Simulation summary

r2SCAN molecular dynamics gives the recoil ejection of F from the surface of (-111) surface of monoclinic HfO2, hydroxylated with 2.3 terminal and 2.3 bridging OH groups per nm², after exchange of OH for F at 3.1 per nm² (1.31 nm² slab at 0 K, F launched at 8.337 eV along the outward normal from 1.11 Å below the top atom, 2 bonds to substrate Hf, single run) (remark: the fragment may still share charge with the slab where its flight was stopped) a restoring force on F at 5.99 fs of 3.34 eV/Å, a restoring force on F at 12.68 fs of 3.23 eV/Å, a restoring force on F at 19.1 fs of 2.44 eV/Å, a restoring force on F at 27.88 fs of 1.59 eV/Å, a restoring force on F at 36.88 fs of 1.11 eV/Å and a restoring force on F at 47.38 fs of 0.66 eV/Å. r2SCAN molecular dynamics gives the recoil ejection of F from the surface of Si(111) with singly terminated top-layer atoms (0.9 per nm² carrying F instead of Cl, any others keeping Cl) (single trajectory, F bonded to 1 surface Si atom and 0.46 Å lower than the highest atom, given 6.7 eV of kinetic energy along the outward normal, 1.15 nm² supercell, T = 0 K) a restoring force on F at 6.87 fs of 4.14 eV/Å, a restoring force on F at 15.3 fs of 3.05 eV/Å, a restoring force on F at 24.22 fs of 2.19 eV/Å, a restoring force on F at 37.98 fs of 0.96 eV/Å, a restoring force on F at 55.1 fs of 0.39 eV/Å and a restoring force on F at 71.22 fs of 0.20 eV/Å.